Compound; Space group; Case; Functional; Magnetic moment [μB per atom]
Ni6Co2CuIn6; R-3; -; r2SCAN meta-GGA; 0.35
IrCo2Pt (1 0 0) surface; P4/nmm; 7.4-Å-thick slab; DFT (PBEsol); 0.99